Simulation summary

crystal  symmetry  case  lab value  theory  remark  result
ZnAl$_2$Se$_3$Te  P1  -  -  DFT-LDA  doubtful  direction-averaged hole mass m$_h$ (harmonic mean) 0.349 m_0
Si$_2$CN$_4$  Aea2  +1.5% shear deformation between [001] and [100]  -  GFN1-xTB (tight binding)  -  theoretical bandgap 3.8 eV
ZrV$_2$C$_2$  Immm  cell parameters taken from TiV$_2$C$_2$  -  SevenNet-l3i5 (machine-learned potential)  -  lowest zone-centre optic mode frequency (negative when imaginary) 153.3 cm-1
Au$_2$TeS$_3$  Cc  -  -  GGA-PBEsol  -  ΔH$_f$ 0.1 eV/atom
Zn2Cd4Te5Se  Cm  -  -  HSE  -  ΔH$_f$ -0.6 eV/atom
GaAl$_5$P$_6$  P$\bar{4}$m2  3 GPa  -  r²SCAN  without LO-TO splitting  maximum zone-center phonon frequency (no LO-TO splitting) 506 cm-1
6H-SiC  P63mc  at 5 GPa  SiC (6H, P63mc) at ambient pressure: band gap = 2.9 eV (298 K)  DD-RSH-CAM  -  theoretical bandgap 3.1 eV
In$_4$GaN$_2$Sb$_3$  R3m  -  -  r²SCAN  -  crystal density 6.061 g cm⁻³; mean distance to the closest neighbouring atom 2.423 Å; lattice parameter a 4.110 Å; cell parameter along the c axis 51.82 Å; ⟨d⟩ from the N site to its 4 NNs 2.353 Å
Rh$_2$CdHg$_3$  Cmmm  uniaxial [010] strain of -1.5%  -  vdW-DF-cx  -  density of states within about 0.2 eV of the Fermi energy 0.386 states/eV per atom
Ge$_2$TeSe$_4$S$_2$  C2  uniaxial [010] strain of -3%  -  r²SCAN+rVV10  -  lattice parameter a 6.385 Å; lattice parameter b 10.68 Å; cell parameter along the c axis 6.247 Å; crystal density 5.090 g cm⁻³; mean distance to the closest neighbouring atom 2.499 Å; minimum first-shell distance around Se 2.536 Å
chalcopyrite CuAlS$_2$  -  uniaxial [001] strain of +2%  -  r²SCAN+D3(BJ)  -  energy difference ΔE with respect to the unstrained lattice 1.509 meV/atom; uniaxial stress (+ tensile, − compressive) 1.370 GPa
Ca$_4$Si$_2$Se$_7$S  Pm  under biaxial strain of -0.8% in the (100) plane  -  r²SCAN  without LO-TO splitting  maximum zone-center phonon frequency (no LO-TO splitting) 487 cm-1
AgMn$_2$InTe$_4$  I$\bar{4}$2m  under biaxial strain of +0.75% in the (001) plane  -  mBJ  -  max. atomic spin moment m$_s$ 4.180 μB
Al$_2$AsSb  P3m1  under biaxial strain of -1% in the (0001) plane  -  r²SCAN+rVV10  -  energy difference ΔE with respect to the unstrained lattice 2.452 meV/atom; avg. in-plane stress (+ = tension) -1.519 GPa
ScGa$_2$  P6/mmm  -  -  rSCAN  doubtful: it includes the strain energy of another functional's geometry  ΔH$_f$ -0.6 eV/atom
TaCo$_2$Al  P4/mmm  -  -  PET-OMat-S (machine-learned potential)  -  ΔH$_f$ -0.4 eV/atom